First-principles data

In2AlN3 (P3m1) / LAK / calculated energy gap: 0.94 eV
CNNb2W2 (P3m1, No. 156) / MACE-MPA-0 (machine-learned potential) / C44: 67.06 GPa / νH: 0.353 / longitudinal wave speed cL in a polycrystal: 5.773 km s⁻¹ / vt (polycrystal): 2.754 km s⁻¹ / θD^el: 390.6 K
KAgC2 (P42/mmc) / r²SCAN / cell volume per atom: 24.7 A^3/atom
Cs2Cu2Te4Zr (P1, No. 1) / PET-OMAD-S (machine-learned potential) / K0: 15 GPa
Te3W4 (R-3m, No. 166) / vdW-DF-C09 (remark: doubtful: it includes the strain energy of another functional's geometry) / formation energy: 0.70 eV atom⁻¹
HgN6 (P21/c), +1.5% biaxial strain in the (100) plane / rev-vdW-DF2 / mh* (harmonic average over directions): 2.476 mₑ / strain energy Es: 0.227 meV atom⁻¹ / ⟨σ∥⟩ (tension positive): 0.270 GPa
TaRu4Al3 (P4/mmm) / OFR2 / cell volume per atom: 13.8 A^3/atom
C4Cl3CoO4Si (R3) / DD-r2SCANH / calculated minimum direct band gap: 7.480 eV
PdPtSi2 (P4mm, No. 99), uniaxial strain ε = -1% along [100] / r²SCAN / N(E) within ~0.2 eV of EF: 0.181 states/eV per atom / ⟨vF⟩: 7.595 10⁵ m/s / strain energy Es: 0.528 meV atom⁻¹ / uniaxial normal stress (compression negative): -1.112 GPa
Pd6CdSb (P4/mmm) / WC (remark: doubtful: it includes the strain energy of another functional's geometry) / formation energy: -0.33 eV atom⁻¹
MgSe2Sn (P-6m2, No. 187) / PET-MAD-S 1.6 (machine-learned potential) / formation energy: -0.74 eV atom⁻¹
GeNbV2 (Ama2, No. 40), with the lattice vectors of NbV2Si / r²SCAN / N(E) within ~0.2 eV of EF: 1.195 states/eV per atom
Al2CCr5N2 (R-3m, No. 166), ferromagnetic / LDA / N(E) within ~0.4 eV of EF: 0.949 states/eV per atom / near-EF spin polarization: 23.38 % / maximum local spin moment: 1.854 Bohr magnetons
GaPtV (Cmcm, No. 63), -4.5% axial strain along [010] at fixed cross-section / HSE12s / N(E) within ~0.4 eV of EF: 0.257 states/eV per atom / maximum local spin moment: 2.178 Bohr magnetons
Al4As4SZn (R3m, No. 160), (0001) biaxial strain, ε = -1.2% / r²SCAN / electron effective mass: 0.34 mₑ
Mg2SnSiN4 (I-4), +2% uniaxial strain along [001] / GGA-PBEsol / min. optical phonon freq. at Γ (imag. as negative): 221.8 1/cm / ⟨ε∞⟩: 5.242 / orientationally averaged refractive index in the long-wavelength limit: 2.289 / birefringence n∥ − n⊥ relative to the optic axis: 0.092